Calculated properties

At the HSE06 hybrid DFT level, MgInGaF6 (space group Pnma) shows a theoretical minimum direct band gap of 5.15 eV and a theoretical E_gap with SO coupling of 5.08 eV.
At the r2SCAN meta-GGA level, SrB5C2N3 (space group Cmcm) shows a net magnetic moment μ of 0.00 Bohr magnetons per atom.
At the r2SCAN meta-GGA level, tetragonal AcRhGe₃ (space group I4mm) shows a theoretical band-gap energy of 0.00 eV.
At the r2SCAN+rVV10 level, the (111) surface of Rb2VSe3 (space group Cmcm) shows a γ_surf of 0.27 J/m².
According to r2SCAN+rVV10, orthorhombic Ba₂HfSe₄ (space group Cmce) has a net magnetic moment μ of 0.00 Bohr magnetons per atom.
At the r2SCAN meta-GGA level, triclinic Na₃SrTaO₅ (space group P1̄) shows an E_f of -2.59 eV/atom.
According to r2SCAN meta-GGA, TiTaC (space group R-3m) has a bulk elastic modulus of 196 GPa.
According to HSE06 with spin-orbit coupling where it matters, at 300 K, rhombohedral SrCdO₂ (space group R3̄m) has a density of states effective mass for electrons mde with the HSE06 hybrid functional of 0.29 m0.
According to r2SCANh, tetragonal Sr₇ZnSn₈O₂₄ (space group P4̄m2) has a mass per unit volume of 6.49 g cm⁻³ and an energy relative to competing phases of 34 meV atom⁻¹.
At the r2SCAN meta-GGA level, trigonal Ga₂Al₄O₉ (space group P3̄c1) shows a theoretical band-gap energy of 5.54 eV.
According to r2SCAN meta-GGA, monoclinic HfTi₄N₅ (space group C2/m) has a bulk elastic modulus of 278 GPa.
According to r2SCAN meta-GGA, tetragonal RhMo₂O₆ (space group P4₂/mnm) has a net magnetic moment μ of 0.00 Bohr magnetons per atom.
At the r2SCAN meta-GGA level, the (001) surface plane of tetragonal Sr₅In₃ (space group I4/mcm) shows a r2SCAN energy change on adsorption of NH₃ without dissociation of -0.72 eV.
According to r2SCAN meta-GGA, triclinic LiLu₁₅Ti₇WO₄₀ (space group P1) has a bulk elastic modulus of 133 GPa.
At the r2SCAN meta-GGA level, Ge3SbTe2 (space group P3m1) shows an E_f of 0.06 eV/atom.
At the r2SCAN meta-GGA level, rhombohedral RbTaF₆ (space group R3̄) shows a mass per unit volume of 4.87 g cm⁻³ and a cohesion energy of 5.27 eV/atom.
According to DFT-LDA, CuAuAl (space group I4mm) has a V/N of 13.8 Å³ per atom.
According to the study of a defect (r2SCAN, along one configuration coordinate), a substitutional P impurity at the S site in cubic MgZnS₂ (space group F4̄3m) has a room-temperature linewidth of the acceptor emission band of 0.44 eV and a Huang-Rhys factor of the defect of 21.7.
According to r2SCAN+rVV10, the (120) surface of Cd3BeTe4 (space group Pmn21) has a γ_surf of 0.37 J/m².
According to DFT (PBEsol), CsNbTeO6 (space group Imma) has an E_f of -1.96 eV/atom.
According to r2SCAN meta-GGA, cubic LuSc₂WRu₄ (space group Fd3̄m) (species: O2) has an exothermicity of the O₂ uptake reaction of 11.73 eV per molecule and an O₂ mass uptake (step 1) of 0.9 %.
At the r2SCAN meta-GGA level, rhombohedral Ti₅Pt₂C₄ (space group R3̄m) shows a V/N of 11.8 Å³ per atom.
At the r2SCAN meta-GGA level, the (011̄2) surface plane of rhombohedral TiTaN₃ (space group R3c) shows a γ_surf of 1.48 J/m².
At the r2SCAN meta-GGA level, trigonal Pb₂PoO₆ (space group P3̄1m) shows a V/N of 14.3 Å³ per atom.